Simulation summary

crystal & symmetry & theory & calculated energy band gap [eV] \\
\hline
TiIrRhCd & F$\bar{4}$3m & HSE12 & 0.0 \\